DFT results

When Tl$_{2}$PdCl$_{3}$Br (space group Amm2) is calculated with r²SCAN+rVV10, the computed widest DOS gap near the Fermi level E$_{F}$ is 1.203 eV and the computed energy separation between the highest filled and lowest empty states is 0.842 eV.
When a Ni atom occupying a Ru lattice site (8-fold site) in NbRu$_{2}$RhAl$_{2}$ (space group P4mm) (1 in 8) is calculated with HSE06, the electronic DOS in a window of about ±0.4 eV centered on the Fermi energy is 0.319 states/eV per atom.
When the (101) surface of Hf5CuZn4 (space group P4/mmm) (9.5 Å film) is calculated with vdW-DF3-opt2, the WF is 4.30 eV.
We ran r2SCAN on a W atom occupying a Sn lattice site in chalcopyrite ZnSnP$_{2}$ (space group I-42d) (1 in 8) and found that its cell spin magnetic moment is 2 μB and its highest spin moment of any atom is 1.045 μB.
When a V$_{4}$Ni$_{2}$P$_{3}$(010) slab (space group Amm2) (15.7 Å film) is calculated with r2SCAN, the electronic DOS in a window of about ±0.2 eV centered on the Fermi energy is 0.740 states/eV per atom.
When the (010) surface of Ca2ZrSnS6 (space group P21/c) (7.0 Å film) is calculated with PBEsol, the VBM depth below vacuum is 5.88 eV.
When a SrAs(100) slab (space group Immm) (6.9 Å film) is calculated with HISS, the computed band gap E$_{g}$ is 0.41 eV.
When Zr2V3Al (space group R-3m) is calculated with vdW-DF-cx, the stiffness matrix element C33 is 239.8 GPa, the stiffness matrix element C44 is 50.85 GPa and the ν$_{H}$ is 0.359.
When a Pt$_{4}$GaSn(101) slab (space group P4/mmm) (13.7 Å film) is calculated with HSE03 (remark: doubtful), the electronic DOS in a window of about ±0.2 eV centered on the Fermi energy is 0.370 states/eV per atom.
When an Ag atom occupying a Cd lattice site (site 3 of 3) in Cd$_{3}$Ga$_{2}$HfO$_{8}$ (space group P1) (1 in 6) is calculated with HSE06 (remark: doubtful), the computed widest DOS gap near the Fermi level E$_{F}$ is 1.382 eV.
We ran r2SCAN on a FeCo$_{5}$(010) slab (space group Cmmm) (15.8 Å film) and found that its computed band gap E$_{g}$ is 0.00 eV.
We ran r²SCAN+rVV10 on a Ba$_{6}$PtS$_{5}$(010) slab (space group C2/m) (20.1 Å film) and found that its surface formation energy is 0.85 J m⁻².
When Cu substituting for Zn in BeZnS2 (space group I-42d) (1 in 8) is calculated with PBEsol (remark: doubtful: the moment doesn't fit the electron count, so bands are partly filled on this k-mesh), the cell spin magnetic moment is 0.794 μB and the highest spin moment of any atom is 0.269 μB.
We ran HSE06 on a Zn atom occupying a Mg lattice site (4-fold site) in Mg$_{2}$Ge$_{3}$O$_{8}$ (space group P6$_{3}$mc) (1 in 4) and found that its ΔE$_{sub}$ is 2.46 eV.
When a neutral In vacancy (site 2 of 4) in In2AlAs2Sb (space group P1) (24-atom cell) is calculated with HSE06, the computed energy separation between the highest filled and lowest empty states is 0.000 eV.
When a Bi atom occupying a Zn lattice site in ZnN$_{6}$ (space group C2) (1 in 6) is calculated with r2SCAN, the cell spin magnetic moment is 1 μB and the highest spin moment of any atom is 0.222 μB.